Within MACE-MPA-0 (machine-learned potential), W5Mo7 [C2/m] is found to have a formation energy of 0.00 eV per atom.

Within PET-MAD-S 1.6 (machine-learned potential), HfMoSi4 [P4/mmm] is found to have a formation energy of -0.39 eV per atom.

Within DFT (LDA), TlCl2Br [Cm] (remark: doubtful: it includes the strain energy of another functional's geometry) is found to have a formation energy of -0.85 eV per atom.

Within DFT-PBEsol, Al2AsGaSb2 [I-4m2] is found to have a formation energy of -0.20 eV per atom.